{"compound": "monoclinic CoNb2Si2 (010) surface", "space_group": "C2/m", "system": "7.3 Å film", "method": "DFT (r2SCAN)", "E_vac − EF [eV]": 4.5}
{"compound": "L12 Co3V", "system": "Re(V) center, 1 in 8", "method": "DFT (r2SCAN)", "DOS within ~0.4 eV of EF [states/eV per atom]": 0.801}
{"compound": "Ti2PtCuAl2", "space_group": "P-6m2", "system": "Hf substituting for Ti, 1 in 16", "method": "AM05", "remark": "doubtful: it includes the strain energy of another functional's geometry", "energy of substitution [eV]": 0.2}
{"compound": "hexagonal AlTa2HfC2", "space_group": "P63/mmc", "system": "Ti(Hf) center, 25% Ti", "method": "vdW-DF-cx", "DOS within ~0.4 eV of EF [states/eV per atom]": 0.280}
{"compound": "ZnIn2SSe3", "space_group": "P1", "system": "Sb substituting for Se (site 2 of 3), 1 in 15", "method": "hybrid DFT (HSE06)", "computed max. energy gap near EF [eV]": 1.040, "computed gap between the highest occupied and lowest unoccupied levels [eV]": 1.040, "M_tot per cell [μB]": 1, "maximum local spin moment [μB]": 0.354}
{"compound": "IrNi3Si2", "space_group": "Pmc21", "system": "neutral Si vacancy (next to 1 Ir and 8 Ni), 24-atom cell", "method": "hybrid DFT (HSE06)", "DOS within ~0.4 eV of EF [states/eV per atom]": 0.359}
{"compound": "monoclinic Ni7Pd3 (110) surface", "space_group": "C2/m", "system": "10.4 Å film", "method": "HSE03", "E_vac − EF [eV]": 4.3}
{"compound": "orthorhombic Pb6PtNiSrBa", "space_group": "Amm2", "method": "PET-OMat-S (machine-learned potential)", "incompressibility [GPa]": 47}